{"compound": "NbRu2", "space_group": "P-6m2", "method": "hybrid DFT (HSE06)", "remark": "without LO-TO splitting", "highest zone-center phonon [cm⁻¹]": 258}
{"compound": "Br5 Cs2 S1 Ta1", "space_group": "I4mm", "method": "rev-vdW-DF2", "remark": "doubtful", "hole mass (harmonic mean over directions) [m_e]": 1.367}
{"compound": "Ir1 Ni1 Sr1 Zn1", "space_group": "R3m", "method": "hybrid DFT (HSE06)", "density of states within about 0.2 eV of the Fermi level [states/eV per atom]": 0.391, "mean Fermi velocity [10⁵ m/s]": 5.592}
{"compound": "Ag1 Al2 Li1 Se4", "space_group": "I-4", "method": "hybrid DFT (HSE06)", "density [g/cm³]": 4.192, "mean distance to the nearest neighbour [Å]": 2.452, "lattice constant a [Å]": 5.944, "lattice constant c [Å]": 10.87, "mean distance from Al to its 4 nearest neighbours [Å]": 2.397}
{"compound": "Gd1 In1 O3", "space_group": "R-3c", "method": "PBEsol+SOC", "remark": "doubtful", "hole mass (harmonic mean over directions) [m_e]": 1.356}
{"compound": "Al1 B3 P2 Sb2", "space_group": "Cmm2", "system": "at 3 GPa", "method": "r²SCAN+SOC", "density of states within about 0.2 eV of the Fermi level [states/eV per atom]": 0.019}
{"compound": "S2 Sc3", "space_group": "R-3m", "system": "+2.4% uniaxial strain along [0001]", "method": "DFT (r2SCAN)", "lattice constant a [Å]": 3.569, "lattice constant c [Å]": 26.92, "density [g/cm³]": 3.338, "mean distance to the nearest neighbour [Å]": 2.600, "shortest distance from S to its first shell of neighbours [Å]": 2.591, "longest distance from S to its first shell of neighbours [Å]": 2.615}
{"compound": "Cu4 Si2 Zr3", "space_group": "P-62m", "system": "on the lattice of Zr3Cu4Ge2", "method": "DFT (r2SCAN)", "mean distance to the nearest neighbour [Å]": 2.525, "mean distance from the Si site to its 9 nearest neighbours [Å]": 2.677}
{"compound": "Ge1 Ta1 Ti1", "space_group": "Fmmm", "method": "DFT (PBEsol)", "remark": "without LO-TO splitting", "highest zone-center phonon [cm⁻¹]": 334}
{"compound": "Cu1 Ir1 Mg4 Sn2", "space_group": "P-6m2", "method": "PET-OMAD-S (machine-learned potential)", "volume [Å³ per atom]": 19.0}
{"compound": "Hg2SnPbAs4", "space_group": "I-42m", "method": "hybrid DFT (HSE06)", "calculated band gap [eV]": 0.00}
{"compound": "Br2 I4 Li2 Te1", "space_group": "C2", "method": "HSE06+D3", "highest zone-centre vibration of the computed cell [cm⁻¹]": 256.8, "energy of mixing from Li2TeI6 and Li2TeBr6 in the P-31m structure [meV/atom]": 4.895}
{"compound": "Ag1 Cl4 Cs5", "space_group": "I4/mmm", "method": "PBEsol+D3(BJ)", "hole mass (harmonic mean over directions) [m_e]": 0.393}
{"compound": "Cu3 Si1", "space_group": "Pmm2", "method": "DFT (LDA)", "remark": "doubtful: it includes the strain energy of another functional's geometry", "formation energy [eV per atom]": -0.05, "lab value": "Cu3 Si1 (phase not stated): formation enthalpy = -13.6 kJ/mol"}
{"compound": "In1 Lu1 O1 S1", "space_group": "Cmme", "method": "DFT (PBEsol)", "lowest optical phonon at the zone centre (negative if imaginary) [cm⁻¹]": -113.6}
{"compound": "Bi1 Nb1 O4", "space_group": "C2/c", "method": "MS1", "hole mass (harmonic mean over directions) [m_e]": 0.717}
{"compound": "Al4 Pt4 Ta1 V3", "space_group": "P-43m", "method": "PBEsol+DMFT", "largest lasting moment of a d shell in the paramagnet [μB]": 0.117, "largest instantaneous moment of a d shell [μB]": 1.940}
{"compound": "Cu1 In1 O3 S1 Sr2", "space_group": "P4/nmm", "method": "r²SCAN+D3(BJ)-ATM", "remark": "doubtful", "mean electronic relative permittivity": 4.915, "long-wavelength refractive index (mean over directions)": 2.217}
{"compound": "ordered AlAs0.8Sb0.2", "space_group": "Imm2", "method": "PET-OMAD-S (machine-learned potential)", "elastic Debye temperature [K]": 343.1}
{"compound": "Cl2 I2 Pb1 Tl2", "space_group": "Cm", "method": "DFT (PBEsol)", "electron effective mass [electron masses]": 0.66}
{"compound": "B1 Ni1 Rh2 Sc1", "space_group": "P4/mmm", "method": "PBEsol+DMFT", "largest lasting moment of a d shell in the paramagnet [μB]": 0.000, "largest instantaneous moment of a d shell [μB]": 1.188}
{"compound": "C1 Sb1 Zr6", "space_group": "R-3", "method": "hybrid DFT (HSE06)", "formation energy [eV per atom]": -0.51}
{"compound": "Hf1 In1 Nb1 Ti1", "space_group": "P4mm", "method": "r²SCAN+SOC", "density of states within about 0.2 eV of the Fermi level [states/eV per atom]": 0.919, "mean Fermi velocity [10⁵ m/s]": 3.469}
{"compound": "Ba2 O6 Sn1 Zr1", "space_group": "Fm-3m", "method": "DFT (r2SCAN)", "remark": "without LO-TO splitting", "highest zone-center phonon [cm⁻¹]": 776}